compound	symmetry	case	functional	result	lab value
Al2PN	P-3m1	-	DFT-r2SCAN	density 2.61 g/cm^3; E_coh 4.64 eV/atom	-
Cu3(OH)2F4	P21/c	-	r2SCAN+U+rVV10	density 4.62 g/cm^3; E_compound − E_competing phases -3 meV atom⁻¹	-
BeSiSb2	I-42d	-	r2SCAN+rVV10	density 4.79 g/cm^3; E_compound − E_competing phases 39 meV atom⁻¹; E_coh 3.53 eV/atom	-
intermetallic Ti2In	P-3m1	-	DFT-r2SCAN	density 6.24 g/cm^3; E_compound − E_competing phases 11 meV atom⁻¹; E_coh 4.14 eV/atom; electronic DOS g(E_F) 0.57 per eV per atom	-
GeAs2	Pbam	-	r2SCAN+D4	density 5.09 g/cm^3; E_compound − E_competing phases -23 meV atom⁻¹	-
strontium cerium silicide (SrCeSi4)	I-4m2	-	DFT-r2SCAN	density 4.32 g/cm^3; E_compound − E_competing phases 6 meV atom⁻¹; E_coh 4.62 eV/atom; electronic DOS g(E_F) 0.35 per eV per atom	-
copper zinc gallium telluride (CuZn2GaTe4)	I-42m	-	r2SCAN+rVV10	density 5.85 g/cm^3; E_compound − E_competing phases 5 meV atom⁻¹; E_coh 2.99 eV/atom	-
TiVN	P4/nmm	-	DFT-r2SCAN	density 5.69 g/cm^3; E_compound − E_competing phases -23 meV atom⁻¹; E_coh 6.06 eV/atom; electronic DOS g(E_F) 0.43 per eV per atom	-
intermetallic ScFe2	Fd-3m	-	DFT-r2SCAN	density 5.96 g/cm^3; E_compound − E_competing phases -76 meV atom⁻¹; E_coh 4.62 eV/atom; electronic DOS g(E_F) 0.63 per eV per atom	-
cadmium diphosphide	P63/mmc	-	optB86b-vdW	density 4.50 g/cm^3; E_compound − E_competing phases 187 meV atom⁻¹; electronic DOS g(E_F) 0.11 per eV per atom	CdP2 (α, Pna21): density = 4.18 g/cm³ (single crystal, X-ray)
intermetallic TiPtZn2	Fm-3m	-	DFT-r2SCAN	density 10.79 g/cm^3; E_compound − E_competing phases 87 meV atom⁻¹; E_coh 3.83 eV/atom; electronic DOS g(E_F) 0.56 per eV per atom	-
tungsten manganese boride (WMn2B4)	Immm	-	DFT-r2SCAN	density 9.37 g/cm^3; E_coh 5.99 eV/atom; electronic DOS g(E_F) 0.30 per eV per atom	-
manganese palladium germanide (MnPd3Ge2)	Pmc21	-	DFT-r2SCAN	density 9.43 g/cm^3; E_compound − E_competing phases 20 meV atom⁻¹; E_coh 4.33 eV/atom; electronic DOS g(E_F) 0.28 per eV per atom	-
NaPt2Se3	P63mc	-	DFT-r2SCAN	density 7.84 g/cm^3; E_compound − E_competing phases -30 meV atom⁻¹; E_coh 4.02 eV/atom	-
magnesium hexafluorostannate	R-3	treated as non-magnetic	DFT-r2SCAN	density 4.00 g/cm^3; E_coh 4.43 eV/atom	-
Li5NbO5	C2/m	-	DFT-r2SCAN	density 3.24 g/cm^3; E_compound − E_competing phases 10 meV atom⁻¹; E_coh 5.05 eV/atom	-